DFT results

compound	case	theory	remark	result
OH-terminated α-quartz SiO2(0001) (geminal silanols, 9.7 OH/nm²)	etch step (*O)2Si(OH)2 + H2O(g) → (*O)Si(OH)3 + *OH (H2O breaking the Si-O back bond, with a neighbouring group of the surface as the proton's relay), simulation box with 1.44 nm² in-plane area	r2SCAN+rVV10	this method missed its lab check on barriers; a higher saddle may lie on the way	activation barrier (from the adsorbed state) 1.93 eV; transition-state energy (relative to the separated reactants) 1.38 eV; reverse barrier 0.57 eV
Si(100) (2×1) reconstructed surface with every dimer atom capped by one Cl	reaction PCl3 → PCl2* + Cl* (opening one of the surface's Si-Si bonds), 1.18 nm² of surface per supercell	r2SCAN+rVV10	this method missed its lab check on barriers	activation barrier (from the adsorbed state) 2.25 eV; transition-state energy (relative to the separated reactants) 1.96 eV